When SnZrHf2O8 (Pm, No. 6) is calculated with DFT (PBEsol) (remark: doubtful), the hole mass (harmonic mean over directions) is 1.841 m_e. When a sheet of GeIn2Te4 is calculated with DFT (PBE), the work function is 5.16 eV.